Compound & Space group & Theory & Shear modulus [GPa] & Young's modulus [GPa] \\
\hline
Mn$_2$HfF$_{12}$ & R$\bar{3}$ & r2SCAN+U & 11 & 23 \\
Pd$_3$Hg$_5$Te & I$\bar{4}$m2 & r2SCAN+rVV10 & 20.8 & 57.8 \\
SrAuAs & P63/mmc & DFT (r2SCAN) & 36 & 91 \\
YMnC$_2$ & Amm2 & DFT-PBEsol & 88 & 224 \\
Nb2V5MnSiB4 & I4cm & DFT (r2SCAN) & 186 & 448 \\
ThFe$_2$GeC & P6$_3$/mmc & DFT (r2SCAN) & 48 & 128 \\
brezinaite (Cr$_3$S$_4$) & C2/m & DFT (r2SCAN) & 43 & 106 \\
Mg$_3$NiO$_4$ & Pm$\bar{3}$m & DFT (r2SCAN) & 130 & 314 \\
MnOsB$_2$ & P$\bar{6}$m2 & DFT (r2SCAN) & 169 & 404 \\
MoMnGa$_8$ & Pm$\bar{3}$m & DFT (r2SCAN) & 70 & 169 \\
Pd$_2$SnS$_{12}$ & P$\bar{1}$ & r2SCAN+rVV10 & 14 & 36 \\
Mn$_2$Re$_4$O$_{16}$(O$_2$)·12H$_2$O & P$\bar{1}$ & r2SCAN+rVV10 & 8 & 21 \\
Bi$_2$GeSe$_4$ & R$\bar{3}$m & r2SCAN+rVV10 & 24 & 60 \\
Ag$_3$Sn$_2$Ge$_3$P$_6$ & I$\bar{4}$3m & DFT (r2SCAN) & 37 & 94 \\
V$_9$InSn$_2$ & P$\bar{3}$c1 & DFT (r2SCAN) & 66 & 167 \\
Mo2O5 & P4/n & r2SCAN+U & 32 & 73 \\
Lu$_3$Sc$_3$V$_6$Ge$_5$Si & Imm2 & DFT (r2SCAN) & 61 & 152 \\
Ti2CuZn3 & P63/mmc & DFT (r2SCAN) & 76 & 189 \\
Ca$_2$FeRhO$_6$ & P2$_1$/c & r2SCAN+U & 81 & 209 \\
monoclinic WO2 & P21/c & r2SCAN+U & 104 & 273 \\
NaSb & P2$_1$/c & r2SCAN+rVV10 & 11 & 29 \\
ReFe$_{16}$Al$_{34}$ & I4/m & DFT (r2SCAN) & 112 & 260 \\
ordered Sr$_{0.5}$Ca$_{0.5}$Co$_2$P$_2$ & P4/mmm & DFT (r2SCAN) & 60 & 146 \\
Ca$_8$Ti$_5$Re$_3$O$_{24}$ & P$\bar{1}$ & r2SCAN+U & 101 & 258 \\